Computed values

Formula & Symmetry & Case & Theory & Remark & Result \\
\hline
wurtzite GaN & - & hydrogen interstitial defect neighboring substitutional zinc on the gallium site (H_i–Zn_Ga), C3v-symmetric defect, net charge 0 & r2SCAN & - & length of the defect's H-N bond 1.013 angstrom; net integrated spin magnetization 0 Bohr magnetons \\
wurtzite AlN & P63mc & hydrogen interstitial defect neighboring substitutional scandium on the aluminum site (H_i–Sc_Al), q = +1, point group Cs & HSE06 at r2SCAN's lattice & - & length of the defect's H-N bond 1.028 angstrom; d(H···N) from the defect H to the closest acceptor it faces 2.14 angstrom \\
BN & F-43m & C on B's site next to interstitial H, charge +1, C3v symmetry & HSE06 at r2SCAN's lattice & - & H–N bond length at the defect (96-site supercell, single k-point) 1.037 angstrom; r(H···N) (defect H to nearest acceptor it faces, 96-site cell, 1×1×1 k-mesh) 2.035 angstrom; C–H bond length at the defect (96-site supercell, single k-point) 1.263 angstrom \\
β-Si3N4 & - & hydrogen interstitial defect neighboring substitutional magnesium on the silicon site (H_i–Mg_Si), charge state -1, C1 symmetry & HSE06 at r2SCAN's lattice & further local modes may be missing & length of the defect's H-N bond 1.041 angstrom; d(H···N) from the defect H to the closest acceptor it faces 1.734 angstrom \\